compound; symmetry; functional; result
CdBe3Se3Te; R3m, No. 160; SevenNet-l3i5 (machine-learned potential); "Voigt–Reuss–Hill shear modulus 24.81 GPa; VRH Young's modulus 64.83 GPa; elastic stiffness constant C11 99.05 GPa; elastic stiffness constant C12 41.97 GPa; elastic stiffness constant C13 33.75 GPa; elastic stiffness constant C33 88.35 GPa"
BaLaSi2Ge2; P-3m1, No. 164; PET-OMat-S (machine-learned potential); "Voigt–Reuss–Hill shear modulus 21.33 GPa; VRH Young's modulus 56.29 GPa; elastic stiffness constant C11 76.84 GPa; elastic stiffness constant C12 48.65 GPa; elastic stiffness constant C13 35.66 GPa; elastic stiffness constant C33 75.12 GPa"
TiVNb2N2; Imm2, No. 44; PET-OMAD-S (machine-learned potential); "Voigt–Reuss–Hill shear modulus 90.34 GPa; VRH Young's modulus 235.8 GPa; VRH Poisson's ratio 0.305; vL (polycrystal) 6.805 km/s; polycrystalline transverse sound velocity 3.605 km/s; Debye temperature from elastic constants 517.6 K"
YNiRh; P-6m2, No. 187; MACE-MPA-0 (machine-learned potential); "Voigt–Reuss–Hill shear modulus 39.99 GPa; VRH Young's modulus 107.9 GPa; elastic stiffness constant C11 202.4 GPa; elastic stiffness constant C12 132.4 GPa; elastic stiffness constant C13 87.74 GPa; elastic stiffness constant C33 121.0 GPa"